Calculated properties

| crystal | space group | case | functional | remark | work function φ [eV] |
|---|---|---|---|---|---|
| HfSi2 | - | (0001) surface slab, about 11 Å thick, with V for the outermost Hf | r²SCAN | doubtful | 4.00 |
| CoCu2Al8 | C2/m | (001) surface, 9.9 Å film | HSEsol | - | 4.02 |